{"formula": "C₂₀H₂₀F₆O₄PS₁₂", "sg": "P1̄", "xc": "r2SCAN+rVV10", "formation energy [eV per atom]": -0.4}
{"formula": "Cs₂TcBr₆", "sg": "Fm3̄m", "xc": "r2SCAN+rVV10", "formation energy [eV per atom]": -1.4}
{"formula": "CoNi4", "sg": "I4/m", "xc": "r2SCAN", "formation energy [eV per atom]": 0.0}
{"formula": "Na₂UO₂(P₂O₇)", "sg": "Pna2₁", "xc": "r2SCAN", "formation energy [eV per atom]": -2.7}